Compound, Space group, Case, Method, Remark, Result
Sc₂MnCuAl₄, Amm2, -, SevenNet-l3i5 (machine-learned potential), -, G_Hill 33.87 GPa; isotropic Young's modulus in the Voigt–Reuss–Hill (VRH) scheme 90.53 GPa; Poisson's ratio νH in the Hill approximation 0.337; isotropic aggregate VP 5.867 km/s; transverse elastic wave velocity in the polycrystal 2.912 km/s; Debye characteristic temperature from elastic data 382.6 K
KBaAs, F4̄3m, -, PET-MAD-S 1.6+D3(BJ) (machine-learned potential), -, G_Hill 10.91 GPa; isotropic Young's modulus in the Voigt–Reuss–Hill (VRH) scheme 28.47 GPa; c11 46.33 GPa; c12 13.17 GPa; c44 8.20 GPa; Poisson's ratio νH in the Hill approximation 0.304
Cu₂HgSnSeTe₃, Cm, -, SevenNet-0 (machine-learned potential), -, G_Hill 10.43 GPa; isotropic Young's modulus in the Voigt–Reuss–Hill (VRH) scheme 29.07 GPa; Poisson's ratio νH in the Hill approximation 0.394; isotropic aggregate VP 3.068 km/s; transverse elastic wave velocity in the polycrystal 1.284 km/s; Debye characteristic temperature from elastic data 139.4 K
Pt₂CoAl₃, P4/mmm, -, MACE-MPA-0 (machine-learned potential), -, G_Hill 63.15 GPa; isotropic Young's modulus in the Voigt–Reuss–Hill (VRH) scheme 171.8 GPa; c11 284.2 GPa; c12 148.9 GPa; c13 184.1 GPa; c33 243.4 GPa
VTiTaO₆, P4₂nm, -, PET-OMat-S (machine-learned potential), -, G_Hill 76.54 GPa; isotropic Young's modulus in the Voigt–Reuss–Hill (VRH) scheme 204.7 GPa; c11 266.1 GPa; c12 184.2 GPa; c13 148.4 GPa; c33 406.9 GPa
Tl₃BiTe₄, I4/mmm, -, PET-MAD-S 1.6 (machine-learned potential), -, G_Hill 12.63 GPa; isotropic Young's modulus in the Voigt–Reuss–Hill (VRH) scheme 33.86 GPa; c11 71.59 GPa; c12 28.05 GPa; c13 15.35 GPa; c33 61.99 GPa
fluorite NpO₂, -, -, GGA-PBEsol, -, G_Hill 92.55 GPa; isotropic Young's modulus in the Voigt–Reuss–Hill (VRH) scheme 243.7 GPa; c11 400.2 GPa; c12 131.6 GPa; c44 71.84 GPa; largest single-site spin moment (m_max) 3.085 μ_B
SrBi₂S₄, R3̄m, same cell size and shape as CaBi₂S₄, r2SCAN+D3(BJ), -, G_Hill 28.30 GPa; isotropic Young's modulus in the Voigt–Reuss–Hill (VRH) scheme 72.11 GPa; c11 107.5 GPa; c12 35.06 GPa; c13 35.20 GPa
NbAs₂, C2/m, C2/m before relaxation, r²SCAN, -, G_Hill 96.88 GPa; isotropic Young's modulus in the Voigt–Reuss–Hill (VRH) scheme 234.6 GPa; Poisson's ratio νH in the Hill approximation 0.210; isotropic aggregate VP 5.981 km/s; transverse elastic wave velocity in the polycrystal 3.622 km/s; Debye characteristic temperature from elastic data 453.1 K
Ga7AlP4Bi4, R3m, -, SevenNet-l3i5 (machine-learned potential), -, G_Hill 20.27 GPa; isotropic Young's modulus in the Voigt–Reuss–Hill (VRH) scheme 53.69 GPa; c11 74.17 GPa; c12 35.82 GPa; c13 36.96 GPa; c33 93.55 GPa
Ti2Sn2S7Se, P3m1, -, PET-OMAD-S+D3(BJ) (machine-learned potential), -, G_Hill 30.46 GPa; isotropic Young's modulus in the Voigt–Reuss–Hill (VRH) scheme 75.78 GPa; c11 137.3 GPa; c12 34.94 GPa; c13 20.11 GPa; c33 59.42 GPa
ZnHfN2, P3m1, -, GGA-PBEsol, -, G_Hill 92.24 GPa; isotropic Young's modulus in the Voigt–Reuss–Hill (VRH) scheme 240.3 GPa; c11 384.7 GPa; c12 134.2 GPa; c13 103.2 GPa
CrCo₅, P4/mmm, -, MACE-MPA-0 (machine-learned potential), -, G_Hill 102.2 GPa; isotropic Young's modulus in the Voigt–Reuss–Hill (VRH) scheme 263.9 GPa; E − E(Cmmm) -0.03 meV atom⁻¹; Poisson's ratio νH in the Hill approximation 0.292; isotropic aggregate VP 6.262 km/s; transverse elastic wave velocity in the polycrystal 3.396 km/s
Rh6CuNiGa8, I4/mmm, -, MACE-MPA-0 (machine-learned potential), -, G_Hill 45.61 GPa; isotropic Young's modulus in the Voigt–Reuss–Hill (VRH) scheme 125.3 GPa; c11 237.5 GPa; c12 118.2 GPa; c13 141.9 GPa; c33 205.1 GPa
K₂ZnSe₂, Ibam, -, r²SCAN, -, G_Hill 11.48 GPa; isotropic Young's modulus in the Voigt–Reuss–Hill (VRH) scheme 29.77 GPa; Poisson's ratio νH in the Hill approximation 0.297; isotropic aggregate VP 3.417 km/s; transverse elastic wave velocity in the polycrystal 1.836 km/s
RuNiAl, P3m1, -, r²SCAN, doubtful, G_Hill 99.78 GPa; isotropic Young's modulus in the Voigt–Reuss–Hill (VRH) scheme 254.7 GPa; c11 338.6 GPa; c12 128.9 GPa; c13 100.6 GPa; c33 368.0 GPa
MgNiC₂, P4/nmm, -, r²SCAN, -, G_Hill 72.15 GPa; isotropic Young's modulus in the Voigt–Reuss–Hill (VRH) scheme 186.9 GPa; c11 248.3 GPa; c12 100.2 GPa; c13 98.38 GPa; c33 282.2 GPa
HfRh3B, Pm-3m, -, CHGNet 0.3.0 (machine-learned potential), -, G_Hill 40.80 GPa; isotropic Young's modulus in the Voigt–Reuss–Hill (VRH) scheme 115.3 GPa; c11 311.9 GPa; c12 177.6 GPa; c44 28.89 GPa; Poisson's ratio νH in the Hill approximation 0.413
C₂₂H₁₂Te₄, P1̄, -, rVV10, -, G_Hill 4.69 GPa; isotropic Young's modulus in the Voigt–Reuss–Hill (VRH) scheme 12.58 GPa; Poisson's ratio νH in the Hill approximation 0.341
Ca2HgO3, P-3m1, -, PBEsol+D3(BJ), doubtful: the cell is unstable against strain in DFT, G_Hill 32.79 GPa; isotropic Young's modulus in the Voigt–Reuss–Hill (VRH) scheme 90.68 GPa; c11 208.5 GPa; c12 92.50 GPa; c13 91.77 GPa; c33 190.5 GPa
HfNb₃Si₂Ge₂, Pm, -, PET-MAD-S 1.6 (machine-learned potential), -, G_Hill 80.23 GPa; isotropic Young's modulus in the Voigt–Reuss–Hill (VRH) scheme 206.2 GPa; Poisson's ratio νH in the Hill approximation 0.285; isotropic aggregate VP 5.637 km/s; transverse elastic wave velocity in the polycrystal 3.090 km/s; Debye characteristic temperature from elastic data 404.8 K
FeGeAl, I4mm, -, PET-OMat-S (machine-learned potential), -, G_Hill 71.83 GPa; isotropic Young's modulus in the Voigt–Reuss–Hill (VRH) scheme 182.1 GPa; c11 192.8 GPa; c12 118.6 GPa; c13 93.23 GPa; c33 183.8 GPa
Y₃CuS₆, P1̄, -, r²SCAN, -, G_Hill 27.37 GPa; isotropic Young's modulus in the Voigt–Reuss–Hill (VRH) scheme 72.22 GPa; Poisson's ratio νH in the Hill approximation 0.320; isotropic aggregate VP 5.138 km/s; transverse elastic wave velocity in the polycrystal 2.646 km/s
CaYPd₅AsP, P4mm, -, MACE-MPA-0 (machine-learned potential), -, G_Hill 29.48 GPa; isotropic Young's modulus in the Voigt–Reuss–Hill (VRH) scheme 80.81 GPa; c11 140.4 GPa; c12 71.02 GPa; c13 94.23 GPa; c33 142.5 GPa